Computed values

According to r2SCAN+U with independent particles and HSE06's gap, CaVO2 in R-3m (gap: HSE06, wavelength: 589, thickness: 500) has an α at λ = 589 nm of 0.00 per μm, a theoretical maximum solar cell efficiency for a film 500 nm thick of 1.5 %, an electronic contribution to the relative permittivity at the independent-particle level of 4.52 and an Abbe no. of 17.6.